DFT results

[r2SCAN ΔSCF on r2SCAN+rVV10 geometries] hydroxylated m-HfO2(-111) slab with 2.3 singly coordinated and 2.3 bridge-bonded OH groups per nm² of surface, O atom (in C4FeO4; bonded to C, and to Hf of the surface; one of 2 alike) of the adsorbed product of the step Fe(CO)5 → Fe(CO)4* + CO, coverage 0.76 × 10¹⁴ cm⁻² (remark: its lab check passed, but had no case like this; the product may have lower forms; less sure, as electrons probably drifted into a level that the hole pulls down): EB(O 1s) (adsorbate-free surface E_vac = 0, calibrated to one experimental line) = 538.61 eV, O 1s BE shift from the substrate signal = 3.40 eV, final-state relaxation term in BE(O 1s) − BE(substrate O 1s) = 0.65 eV
[PBEsol ΔSCF on r2SCAN+rVV10 geometries] (101) face of alpha-cristobalite SiO2 carrying 4.9 hydroxyls per square nanometre as single silanols, surface O atom (bonded to Si, and to Mo of the adsorbate; 0.2 Å below the adsorbate-free surface's top heavy atom) beside the adsorbed product of the step O-Mo(NtBu)2(NMe2)* + H2O → O-Mo(NtBu)(NHtBu)(NMe2)(OH)* (earlier: Mo(NtBu)2(NMe2)2 binds at O-H and loses NMe2 as HNMe2), coverage 0.61 × 10¹⁴ cm⁻² (remark: its lab check passed, but had no case like this; the product may have lower forms): EB(O 1s) (adsorbate-free surface E_vac = 0, calibrated to one experimental line) = 536.68 eV, O 1s BE shift from the substrate signal = -1.26 eV
[PBEsol ΔSCF on r2SCAN+rVV10 geometries] clean α-Al2O3(0001), surface O atom (bonded to 2 Al, and to Si of the adsorbate; 0.3 Å above the adsorbate-free surface's top heavy atom) beside intact adsorbed SiH3Cl, coverage 0.73 × 10¹⁴ cm⁻² (remark: its lab check passed, but had no case like this; partly dissociated, with a bond stretched by over 18%; at best metastable, as a reacted form is lower; a bond of the surface opens): EB(O 1s) (adsorbate-free surface E_vac = 0, calibrated to one experimental line) = 537.41 eV, O 1s BE shift from the substrate signal = 1.94 eV
[r2SCAN ΔSCF on r2SCAN+rVV10 geometries] hydroxylated m-ZrO2(001) at a bridging OH coverage of 7.5 nm⁻², O atom (in C4H10AlO; bonded to C and Al, and to Zr of the surface) of the adsorbed product of the step O-H* + AlMe2(OiPr) → O-AlMe(OiPr)* + CH4, coverage 0.93 × 10¹⁴ cm⁻² (remark: its lab check passed, but had no case like this; the product may have lower forms): EB(O 1s) (adsorbate-free surface E_vac = 0, calibrated to one experimental line) = 536.03 eV, O 1s BE shift from the substrate signal = 1.01 eV, O 1s core-level shift excluding final-state screening, relative to the same line of the substrate = 0.05 eV, final-state relaxation term in BE(O 1s) − BE(substrate O 1s) = 0.96 eV